DFT results

Within r2SCAN with semicore states, a Zn atom (bonded to 5 O at 1.93 to 2.32 Å) in amorphous In-Ga-Zn oxide (In:Ga:Zn = 3:1:2) (defect-free, quenched sample 7) (remark: such values missed their lab check; a learned potential made the glass) is found to have a ⁶⁷Zn quadrupolar coupling constant C_Q of 21.2 MHz.
Within PBEsol on HSE06 geometries, the vacancy-vacancy pair (V_Ge–V_Si) in zincblende SiGe in F-43m (an ordered alloy, charge +1, spin 1/2, about Cs symmetry, nucleus: Ge with 4 Si at 2.38 to 2.44 Å, 5.97 Å from the atom with the most spin, mean of 2 alike) (remark: the isotropic part lacks core polarization) is found to have a ⁷³Ge isotropic HF parameter a of -7.61 MHz and a ⁷³Ge axial hyperfine parameter b (defined by A∥ = a + 2b) of -1.27 MHz.
the gas-phase ion-pair formation e⁻ + ZrCl(OMe)3 → Zr(OMe)3⁺ + Cl⁻ + e⁻ was studied in r2SCAN-D4//ωB97X-D3(BJ) (remark: not checked against measurements), where its thermochemical threshold at 0 K equals 7.46 eV.
Within ωB97M-V//ωB97X-D3(BJ), the gas-phase electron-impact dissociative ionization e + HNCO → NCO⁺ + H + 2e (parent molecule: isocyanic acid) is found to have a thermochemical threshold at 0 K of 16.37 eV.
Within detailed balance with unit sticking on rev-vdW-DF2, MoOCl₂ on Mo(111) (remark: this method missed its lab check on binding energies) is found to have a log₁₀ of the desorption rate coefficient in s⁻¹ at 200 °C of -50.2, a log₁₀ of the desorption rate coefficient in s⁻¹ at 300 °C of -38.2 and a log₁₀ of the desorption rate coefficient in s⁻¹ at 400 °C of -29.7.
gaseous GeH3(OH) (name: hydroxygermane) was studied in ωB97M-V//ωB97X-D3(BJ), where its change in cation energy upon geometry optimization from the neutral structure equals -0.36 eV.
the aqueous conversion of [Fe(C2H3N3)(H2O)5]²⁺ (octahedral, quintet, ligand bound by 1 ring N, protonated at ring N) to [Fe(C2H3N3)(H2O)4]²⁺ (trigonal bipyramidal, quintet, ligand bound by 1 ring N, protonated at ring N) (balanced by liquid water; ligand, in any protonation state: 1,2,4-triazole) was studied in LC-ωPBE-D3(BJ)/SMD//B3LYP-D4 with no outer waters (remark: not checked against measurements), where its Gibbs energy change under standard-state conditions at 25 °C equals 18.9 kJ/mol.
the reaction CCHCHCHCHCO* → CHCHCHCHC* + CO* on Rh(111) was studied in optB88-vdW//rev-vdW-DF2 (remark: the same calculation in rev-vdW-DF2 missed its lab check), where its forward barrier Ea,fwd, referenced to the adsorbed reactant equals 0.78 eV.
Within r2SCAN, the Al-H pair (Al_In–Hᵢ) in bixbyite indium(III) oxide in Ia-3 (most favourable atomic arrangement for each defect charge) (remark: not checked against measurements) is found to have a relaxation volume (charge state +1, electron reservoir at the VBM) of -8.0 Å^3, a relaxation volume in charge state +1 with the Fermi level at the conduction band minimum of -2.6 Å^3, a lowest (most negative or least positive) strain derivative of the formation energy among defect orientations, (001) biaxial tension, charge state +1, Fermi level at the valence band maximum of 61 meV/%, a (dE_f/dε_∥)_max over orientations, (001) biaxial strain, tension positive, q = +1, EF = E_VBM of 115 meV/%, a dE_f/dε for uniaxial stress ∥ [110] (ε > 0 in tension, q = +1, EF = E_VBM, min. over orientations) of 15 meV/% and a formation energy change per unit tensile strain under [110] uniaxial stress, highest value over orientations, q = +1, EF at the valence band maximum of 50 meV/%.
Within TASK on r2SCAN geometries, InGaZnO4 (R3m) with Si on 4% of the In sites (4.9×10²⁰ cm⁻³) (crystal with Ga and Zn in separate layers, periodic array of neutral dopants, at the undoped r2SCAN lattice, no spin-orbit coupling) (remark: the same calculation in HSE06 missed its lab check) is found to have a calculated band gap change of the undoped host at the same electron concentration in a jellium background of -0.011 eV, an increase in the absorption threshold energy on adding the same number of electrons to the undoped host in jellium of 0.714 eV, an electron effective mass from the plasma frequency (undoped host in jellium, same n) of 0.367 m_e and an intraband plasma frequency of the pure host at equal electron doping with a homogeneous neutralizing background of 1.36 eV.
the aqueous conversion of [In(C2H7NO)2(H2O)2]³⁺ (octahedral, singlet, ligand bound by 2 alcohol OH and 2 amine N, protonated at coordinated alcohol O ×2) to [In(C2H7NO)(C2H8NO)(OH)(H2O)3]³⁺ (octahedral, singlet, ligand bound by 1 alcohol OH and 1 amine N, protonated at alcohol O, amine N and coordinated alcohol O) (balanced by liquid water; ligand, in any protonation state: ethanolamine) was studied in ωB97M-V/SMD//B3LYP-D4 with 12 explicit outer waters and a learned potential's vibrations (remark: not checked against measurements; unsure by about 10 kJ/mol), where its Gibbs energy change under standard-state conditions at 25 °C equals 11.0 kJ/mol.
The band of the antisymmetric C-H stretch of CH3 bonded to O (4 modes per cell) at the reacting site after the step O-H* + SiPh(OMe)3 → O-SiPh(OMe)2* + MeOH on α-cristobalite SiO₂(101) surface with 4.9 single silanol groups per nm² (supercell cross-section 1.6 nm²) was studied in PBEsol (remark: not checked against measurements; the product may have lower forms), where its IR intensity per cell from the dynamic dipole normal to the surface equals 2.0 km/mol.
an isolated slab of 4 cation layers cleaved from bulk α-Al₂O₃ (corundum, R-3c) along the (10-10) plane (indices based on a 4.8 × 4.8 × 13.0 Å unit cell, bare surfaces) was studied in one-shot HSE06 on r2SCAN+rVV10 orbitals and geometries (remark: not checked against measurements; the film left that phase as it relaxed, and what it became depends on the search), where its slab energy in excess of the bulk crystal divided by the total area of both surfaces equals 1.591 J m⁻² and its energy relative to the bulk α (corundum, R-3c) phase equals 764.1 meV per cation.
Within r2SCAN, an In atom (with a share of the trapped electrons; neighbours O at 2.13, 2.18, 2.22 and 2.25 Å; nearest metal Ga at 2.86 Å; 1.76 Å from the defect) at an O vacancy (charge 0; the missing O was bonded to 1 In, 1 Ga and 1 Zn; nearest metals Ga at 1.4 Å, In at 1.8 Å, Zn at 2.4 Å, Zn at 3.2 Å and Zn at 3.3 Å) in amorphous In-Ga-Zn oxide (In:Ga:Zn = 1:1:2) (remark: not checked against measurements; a learned potential made the glass; with the core hole its sign may differ) is found to have an initial-state In 1s core-level binding energy shift relative to the In average in the defect-free film of 0.38 eV and an initial-state contribution to the In 1s binding energy shift, referenced to the same atom with no defect present of 0.43 eV.
H diffusion toward the bulk at the W(110) surface (1.8 hydrogen atoms nm⁻², shallow (≤ 2.15 Å) to deeper (2.15–4.3 Å) subsurface site, each the most stable in its range, no quantum tunneling) was studied in BEEF-vdW + harmonic transition-state theory on rescaled rev-vdW-DF2 geometries and vibrations, where its log₁₀(k/s⁻¹) at 200 °C equals 9.3, its log₁₀(k/s⁻¹) at 300 °C equals 10.0 and its log₁₀(k/s⁻¹) at 400 °C equals 10.5.
Within TASK, Ge substituting for Zn near the a-Al₂O₃/a-InGaZn₄O₇ interface (2.3 Å into the a-InGaZn₄O₇ from interface 1) (remark: one site in one model; shallow levels aren't counted) is found to have a stable charge state q for any EF in the a-InGaZn₄O₇ gap of 2 e.